At the GFN1-xTB (tight binding) level, W₄Se₇Te in P3m1 ((0001)-plane biaxial strain: -3%) shows an average electron effective mass of 0.43 m_0.

At the DFT (PBEsol) level, Li₂HgSiTe₄ in I4̄2m (remark: doubtful) shows an average electron effective mass of 0.12 m_0.

According to DFT (PBE), Ga₃PAs₂ in P3m1 (using the Al₃PAs₂ cell parameters) has an average electron effective mass of 0.04 m_0.

At the PW91 level, In2Sc5AlN8 in P3m1 shows an average electron effective mass of 0.32 m_0.

At the r2SCAN meta-GGA level, cadmium metastannate in C2/m (+2.4% uniaxial deformation along [010], cell otherwise fixed) shows an average electron effective mass of 0.21 m_0.

At the DFT (PBE) level, MgCdZn₂Te₄ in Cm ((001)-plane biaxial strain: +0.75%) shows an average electron effective mass of 0.09 m_0.

At the DFT (PBEsol) level, Mg₂Cd₄Se₃Te₃ in P3m1 (-2.4% uniaxial deformation along [112̄0], cell otherwise fixed) shows an average electron effective mass of 0.09 m_0.

At the TASK level, CdSnO₂ in P4mm (external pressure of 1.5 GPa) shows an average electron effective mass of 0.36 m_0.

At the DFT (PBE) level, sodium lanthanum titanate in Amm2 (shear strain of +3.6% between the [010] and [001] directions) shows an average electron effective mass of 0.83 m_0.

According to r2SCAN meta-GGA, a sheet of GeSe (+6% biaxial strain in its plane) has an average electron effective mass of 0.30 m_0.

At the GLLB-SC level, Be₃Zn₃S₄Se₂ in Cm (+1% uniaxial deformation along [001], cell otherwise fixed) shows an average electron effective mass of 0.24 m_0.

According to PBE+D3, InAl2Sb3 in P3m1 has an average electron effective mass of 0.05 m_0.